DFT results

According to RPBE//rev-vdW-DF2, HI(a) + O(a) → OH(a) + I(a) on Rh(111) (remark: a lower minimum lies just before the saddle) has a reaction barrier referenced to the separately adsorbed reactants of 0.11 eV.
According to optB88-vdW//rev-vdW-DF2, CHCCHCHCC* + O* -> CCCHCHCC* + OH* on Mo (111) (remark: the same calculation in rev-vdW-DF2 missed its lab check) has a reaction barrier referenced to the separately adsorbed reactants of 1.31 eV.
According to rev-vdW-DF2, the reaction Ir(acac)* + O* → Ir* + CH3C(O)2CHC(CH3)O* on Ir(211) (acac: acetylacetonate) (remark: this method missed its lab check; the barrier may be too low, as DFT didn't follow the whole path; only an estimate, as no saddle converged) has a reaction barrier referenced to the separately adsorbed reactants of 1.60 eV.
At the RPBE//rev-vdW-DF2 level, the reaction Hf(N(CH3)2)2(NH)* + H* → Hf(N(CH3)2)(NH)* + HN(CH3)2* on Hf/N-terminated HfN(100) (remark: the program warned about an electronic state; the saddle is only one stage's, and another may be higher; DFT didn't follow the whole path) shows a reaction barrier referenced to the separately adsorbed reactants of 2.06 eV.
According to optB88-vdW//rev-vdW-DF2, the Langmuir–Hinshelwood step acac(a) + CH3OH(a) → Hacac(a) + CH3O(a) over Ni(111) (Hacac: acetylacetone (enol), acac: acetylacetonate) (remark: the same calculation in rev-vdW-DF2 missed its lab check) has a reaction barrier referenced to the separately adsorbed reactants of 0.17 eV.
According to r²SCAN+rVV10//rev-vdW-DF2, the reaction Co(acac)3* + H* → Co(acac)2* + Hacac* on Si-terminated CoSi2(111) (Hacac: acetylacetone (enol), acac: acetylacetonate) (remark: the same calculation in rev-vdW-DF2 missed its lab check; the path may rise further; only an estimate, as no saddle converged) has a reaction barrier referenced to the separately adsorbed reactants of 1.11 eV.
According to optB88-vdW//rev-vdW-DF2, the reaction CH3CH2C(O)CHCHCHCH* + O* → CH3CH2C(O)CHCHCHC* + OH* on Ru(0001) (remark: the same calculation in rev-vdW-DF2 missed its lab check) has a reaction barrier referenced to the separately adsorbed reactants of 1.52 eV.
At the rev-vdW-DF2 level, the conversion of Al(N(CH3)2)3* and RhCl(PF3)2* into Al(N(CH3)2)3Cl* and Rh(PF3)2* on aluminum/rhodium-terminated RhAl(110) (remark: this method missed its lab check; the saddle is only one stage's, and another may be higher; a much lower path may exist; DFT didn't follow the whole path) shows a reaction barrier referenced to the separately adsorbed reactants of 2.20 eV.
At the rev-vdW-DF2 level, TaBr2_ad + H_ad → TaBr_ad + HBr_ad on TaN(10-11) (ε phase, N-terminated) (remark: this method missed its lab check; only an estimate, as no saddle converged) shows a reaction barrier referenced to the separately adsorbed reactants of 3.07 eV.
At the r²SCAN+rVV10//rev-vdW-DF2 level, formation of TiF* and HF* from TiF2* and H* on Al-terminated γ-TiAl(110) (remark: the same calculation in rev-vdW-DF2 missed its lab check; the energy of spin polarization is rev-vdW-DF2's; the saddle is only one stage's, and another may be higher; DFT didn't follow the whole path; the slab's lower magnetic state isn't used) shows a reaction barrier referenced to the separately adsorbed reactants of 2.96 eV.
According to r²SCAN+rVV10//rev-vdW-DF2, the reaction TiBr4* + AlCl2* → AlBrCl2* + TiBr3* on Al-terminated Al3Ti(110) (remark: the same calculation in rev-vdW-DF2 missed its lab check; may include the slab's own magnetism; the program warned about an electronic state) has a reaction barrier referenced to the separately adsorbed reactants of 0.22 eV.
At the optB88-vdW//rev-vdW-DF2 level, the reaction step from CH3CH2OH* and N(CH3)2* to HN(CH3)2* and CH3CH2O* on the W(110) facet (remark: the same calculation in rev-vdW-DF2 missed its lab check) shows a reaction barrier referenced to the separately adsorbed reactants of 0.42 eV.